Calculated properties

Compound & Space group & Case & Method & Remark & Result \\
\hline
hexagonal rhenium (Re) & P63/mmc & freestanding 2.23-nm-thick (0001)-oriented thin film, number of atomic layers: 10, T: 300 K, transport axis: [11-20] & RPBE on rescaled r2SCAN geometries & not checked against measurements & ballistic-limit G/W 30.0 G₀/nm; ballistic Landauer conductance per cross-sectional area G/A 1.03 ×10¹⁵ S/m²; (G_bal/A)/(G_bal/A)_bulk 0.938; bulk-normalized conductivity (CRTA, same τ as bulk) 0.932 \\
6-layer MoS2 in AbA BcB CaC BcB AbA BcB stacking & - & site order: bottom to top, uppercase = anion & DFT (LDA) & not checked against measurements & distance between neighboring atomic planes at the interface of layers 1 and 2 from the bottom 2.889 Å; distance between neighboring atomic planes at the interface of layers 2 and 3 from the bottom 2.894 Å; distance between neighboring atomic planes at the interface of layers 3 and 4 from the bottom 2.895 Å; distance between neighboring atomic planes at the interface of layers 4 and 5 from the bottom 2.896 Å; distance between neighboring atomic planes at the interface of layers 5 and 6 from the bottom 2.892 Å \\